compound & space group & case & functional & remark & result \\
\hline
AgAlCdTe3 & No. 8 & Cd(Ag), under the most favorable growth conditions for the defect & r2SCAN+rVV10 with HSE06 band edges & - & E_form (EF at midgap) 0.42 eV \\
WMoS4 & P-3m1 & Nb on Mo's site, in the growth that favours it most & r2SCAN+rVV10 with HSE06 band edges & - & E_form (EF at midgap) -0.31 eV \\
A15 Nb3Ge & Pm-3n & Nb migration by the vacancy mechanism, path: the easiest & r2SCAN on a learned potential's paths & - & diffusion barrier 0.58 eV \\
AsSSm & No. 62 & (001) facet, terminated by SmS over As & r2SCAN & - & mean of the two principal surface stresses (tension positive) 1.1 N/m \\
Ag2La2O2SeTe & No. 99 & F(Te) & r2SCAN with HSE06 band edges & further charges may be stable & zero-phonon line (ZPL) for electron capture at q = +1 1.20 eV; Franck-Condon shift dFC for capture of an electron by a center of charge +1 0.52 eV; average phonon energy ⟨ħω⟩ for electron trapping at a defect of charge +1 15 meV; lower bound on the HR factor for electron capture at charge +1 33.7; classical electron capture barrier for charge state +1 0.23 eV; peak photon energy emitted if electron capture by the +1 charge state is radiative 0.68 eV \\
Ba2In5P5 & No. 62 & Si(P), Wyck. 4c, x/a = 0.3, y/b = 0.25, z/c = 0.12 & HSE06 & - & acceptor level (−1/0) above Ev 0.03 eV; acceptor level (−1/0) below Ec 0.83 eV \\
CdGaON & Pca21 & F on O's site & r2SCAN with HSE06 band edges & - & donor level (0/+1) above Ev 1.63 eV; donor level (0/+1) below Ec 0.02 eV \\
orthorhombic BiSbSe3 & - & V(Se), Wyck. 4c, x/a = 0.21, y/b = 0.25, z/c = 0.3 & DD-RSH-CAM & further charges may be stable & transition level (0/+2) above Ev 1.12 eV; transition level (0/+2) below Ec 0.16 eV \\
Ti0.625V0.375O2 & No. 61 & random solid solution & HSE06 & - & calculated electronic band gap 2.44 eV \\
C2NiSr & No. 38 & (102) facet, terminated by Ni over Sr, from the bulk band edges & r2SCAN & - & electron affinity χ 2.83 eV \\
Pd0.254Co0.746 & No. 225 & random solid solution & r2SCAN & - & formation enthalpy 0.06 eV atom⁻¹ \\
Sn4Se3S & Pm & (102) surface, ending in Se over Se and 2 Sn, from the bulk band edges & r2SCAN+rVV10 & - & electron affinity χ 4.20 eV \\